| Crystal | Case | Method | Remark | Length of the shortest bond between central W and ligand Cl [angstrom] | Largest W–Cl separation between centre and ligand [angstrom] | d(W–O) [angstrom] | Smallest Cl–W–Cl valence angle [deg] | Largest Cl–W–Cl bond angle [deg] | Smallest ∠(Cl–W–O) [deg] |
|---|---|---|---|---|---|---|---|---|---|
| gaseous WCl5(OSiMe3)⁺ | doublet, cation of: pentachloro(trimethylsiloxo)tungsten | ωB97X-D3(BJ) | the ion is at best metastable | 2.208 | 2.478 | 1.742 | 63 | 168 | 94 |